Simulation summary

* As4 Ba2 Ce1 Th1 (Imma): r²SCAN+rVV10 net magnetization 0.00 Bohr magnetons per atom
* triclinic iron(III) vanadate: r²SCAN+U net magnetization 0.00 Bohr magnetons per atom
* Mo1 O4 Zn3 (P42/mmc): r²SCAN+U net magnetization 0.00 Bohr magnetons per atom
* As2 Br4 Hg4 Zn1 (I-4): r²SCAN+rVV10 net magnetization 0.00 Bohr magnetons per atom
* Ag1 As2 Mg1 Tm1 (P3m1): r²SCAN+rVV10 (remark: 4f moments left out) net magnetization 0.00 Bohr magnetons per atom
* Cd1 Te3 (Im-3m): r²SCAN+rVV10 net magnetization 0.00 Bohr magnetons per atom
* Cs1 Ta3 Te3 (P21/m): rev-vdW-DF2 net magnetization 0.00 Bohr magnetons per atom
* L21 Co2MnGa: r2SCAN net magnetization 1.10 Bohr magnetons per atom; vs measured: saturation moment per atom 1.01 μB (L21, spontaneous magnetisation at 4.2 or 5 K)
* AsP3 (R3): HSE06 net magnetization 0.00 Bohr magnetons per atom
* beta-lithium gallium oxide: HSE06 net magnetization 0.00 Bohr magnetons per atom
* B6 O12 W1 (Pnnm): HSE06 net magnetization 0.00 Bohr magnetons per atom
* K1 N8 Si4 Ta1 W1 (Pmc21): r2SCAN net magnetization 0.00 Bohr magnetons per atom
* Cl6 Ti1 Zr2 (P63/m): r²SCAN+U+rVV10 net magnetization 0.00 Bohr magnetons per atom
* CdO (Fm-3m): HSE06 net magnetization 0.00 Bohr magnetons per atom
* ordered Mg0.5Zn0.5Sb2 (F222): r²SCAN+rVV10 net magnetization 0.00 Bohr magnetons per atom
* Ge1 Sc1 Se3 (R-3): r2SCAN net magnetization 0.00 Bohr magnetons per atom
* Rb2Cu2TiTe4 (P42/mcm): r²SCAN+rVV10 net magnetization 0.00 Bohr magnetons per atom
* S33 Tm26 (Cm): r2SCAN (remark: 4f moments left out) net magnetization 0.00 Bohr magnetons per atom
* 6H hexagonal perovskite Ba3Cr2MoO9: r²SCAN+U net magnetization 0.00 Bohr magnetons per atom
* In2 Na1 S3 (Immm): r²SCAN+rVV10 net magnetization 0.00 Bohr magnetons per atom
* Bi1 Ga2 K1 Na1 Sb7 (Pmn21): r2SCAN net magnetization 0.00 Bohr magnetons per atom
* P2 Pt1 S6 (C2): r²SCAN+rVV10 net magnetization 0.00 Bohr magnetons per atom
* H6 Th2 Y1 (P-62m): r2SCAN net magnetization 0.00 Bohr magnetons per atom
* Ba4 Pt1 Sb2 (I-42d): r²SCAN+rVV10 net magnetization 0.00 Bohr magnetons per atom
* silver dichloride (AgCl2) (I41/amd): rev-vdW-DF2 net magnetization 0.00 Bohr magnetons per atom
* As8 Cd4 Ge3 Si1 (P-4): r²SCAN+rVV10 net magnetization 0.00 Bohr magnetons per atom
* Ru2 Sb1 Y1 (Fm-3m): r2SCAN net magnetization 0.00 Bohr magnetons per atom
* F1 Ge1 I4 Nb1 O1 (C2): r²SCAN+D4 net magnetization 0.00 Bohr magnetons per atom
* Mo1 Ru3 Y2 (R-3m): r2SCAN (remark: the magnetic order is undecided) net magnetization 0.13 Bohr magnetons per atom
* Mg1 Te7 Tl4 (P-421m): r²SCAN+rVV10 net magnetization 0.00 Bohr magnetons per atom
* Al1 N3 Ti3 V2 (P4/mmm): r2SCAN net magnetization 0.00 Bohr magnetons per atom
* C1 Cu1 Ta2 (R-3m): r2SCAN net magnetization 0.00 Bohr magnetons per atom